crystal & space group & system & method & result & experimental value \\
\hline
FeCdRb₂F₆ & P4/mmm & - & PBE+U & volume per atom 16.8 Å^3/atom & - \\
Mg₃H₄O₅ & P3̄m1 & - & r2SCAN+D3(BJ) & harmonic mean of the directional hole effective masses 1.276 m0 & - \\
tetrairon nitride (Fe₄N) & Pm3̄m & - & LDA & modulus of rigidity (Hill average) 121.8 GPa; polycrystalline Young's modulus (Hill) 318.5 GPa; C11 457.1 GPa; C12 184.8 GPa; C44 113.1 GPa; largest atomic spin magnetic moment 2.818 μ_B & Young's modulus 159 GPa (γ'), ordered moment 2.98 μB (γ' antiperovskite, for Fe, corner site Fe I) \\
MoW₃Se₈ & P6̄m2 & -0.5% biaxial strain parallel to (0001) & PBE+D3(BJ) & volume per atom 19.7 Å^3/atom & - \\